Simulation summary

Within PET-OMAD-S (machine-learned potential), the neutral N vacancy in MoN2V (No. 164) (36-atom host supercell, chemical potentials taken from the elemental phases) is found to have a formation enthalpy of 2.49 eV.
The neutral Si vacancy in zirconium silicon sulfide (No. 67) (+1.6% biaxial (110) strain, 24-atom supercell, elemental reference states) was studied in GGA-PBEsol, where its formation enthalpy equals 2.27 eV.